{"formula": "AlCu2InTe4", "sg": "I-4", "xc": "r2SCAN-L", "hole effective mass m_h* harmonically averaged over directions [m₀]": 0.239}
{"formula": "H4K3NaS4", "sg": "P1", "xc": "PBEsol", "remark": "doubtful", "hole effective mass m_h* harmonically averaged over directions [m₀]": 3.238}